DFT-PBEsol predicts that RbPbIrH6 (P3m1) (remark: without LO-TO splitting) has a top optical phonon of 2027 cm-1. PET-OMat-S (machine-learned potential) gives Ru₂Cu₂Co (Immm, no. 71) (remark: without LO-TO splitting) a top optical phonon of 252 cm-1. DFT-PBEsol predicts that CuAlBi (P6₃mc, no. 186) (remark: without LO-TO splitting) has a top optical phonon of 249 cm-1. DFT-HSE06 predicts that Ag2YGaSe4 (I-4) (remark: without LO-TO splitting) has a top optical phonon of 236 cm-1. MACE-MPA-0+D3(BJ) (machine-learned potential) gives YGaSe3 (P3m1) (remark: without LO-TO splitting) a top optical phonon of 281 cm-1. DFT-r2SCAN gives BaSrGe (F4̄3m, no. 216) (remark: without LO-TO splitting) a top optical phonon of 115 cm-1. PET-OMat-S (machine-learned potential) gives MgNi2In (P4/mmm) (remark: without LO-TO splitting) a top optical phonon of 290 cm-1. PET-MAD-S 1.6 (machine-learned potential) gives lithium aluminum disulfide (LiAlS₂) (P3̄m1, no. 164) (remark: without LO-TO splitting) a top optical phonon of 506 cm-1.